Calculated properties

Crystal & System & Functional & Remark & Formation energy from the neutral site as built, charge 0 [eV] \\
\hline
regular Hf atom (as a self-trapping site) near the interface of amorphous HfO2 on amorphous SiO2 & 0.9 Å into the amorphous HfO2 from interface 2, at a site bonded to 5 O, Fermi level at the VBM of amorphous HfO2 & HISS & one site in one model; not checked against measurements & 0.00 \\